We ran DFT-r2SCAN on an O atom (bonded to 2 In and 1 Ga; 2.79 Å from the defect) at an O vacancy (charge 0; the missing O was bonded to 2 Ga and 1 Zn; nearest metals Ga at 1.4 Å, Ga at 1.5 Å, Zn at 2.8 Å, In at 2.9 Å and In at 3.4 Å) in amorphous InGaZnO4 (remark: such values missed their lab check; a learned potential made the glass; includes a lasting rearrangement of the glass) and found that its quadrupole coupling C_Q of ¹⁷O is 4.93 MHz and its field-gradient asymmetry η is 0.32.
When an O atom (bonded to 4 Zn; 2.47 Å from the defect) at interstitial H (charge +1; as a hydroxyl; nearest metals Zn at 2.3 Å, Zn at 2.4 Å, Zn at 2.5 Å, Zn at 2.7 Å and Zn at 2.7 Å) in amorphous GaZnO_x (Ga/Zn = 1/5) is calculated with HSE06 on r2SCAN geometries (remark: such values missed their lab check; a learned potential made the glass; includes a lasting rearrangement of the glass), the quadrupole coupling C_Q of ¹⁷O is -2.06 MHz.
When an O atom (bonded to 1 In and 2 Zn; 2.95 Å from the defect) at interstitial H (charge -1; as H on metal; nearest metals Zn at 1.7 Å, In at 1.9 Å, Zn at 3.2 Å, Ga at 3.3 Å and Ga at 3.3 Å) in amorphous oxide with a metal composition of In:Ga:Zn = 1:1:2 is calculated with HSE06 on r2SCAN geometries (remark: such values missed their lab check; a learned potential made the glass; usually not the lowest form at this charge), the quadrupole coupling C_Q of ¹⁷O is 3.86 MHz.
We ran LAK on r2SCAN geometries on an O atom (neighbours In at 2.05 Å (which has 5 O), In at 2.11 Å (5 O), In at 2.14 Å (4 O); 3.02 Å from the defect) at an O vacancy (charge 0; the missing O was bonded to 1 In and 2 Ga; nearest metals In at 1.6 Å, Ga at 1.7 Å, Ga at 2.9 Å, In at 3.1 Å and Zn at 3.4 Å) in amorphous oxide with a metal composition of In:Ga:Zn = 1:2:1 (remark: such values missed their lab check; a learned potential made the glass; includes a lasting rearrangement of the glass) and found that its quadrupole coupling C_Q of ¹⁷O is 5.61 MHz and its field-gradient asymmetry η is 0.43.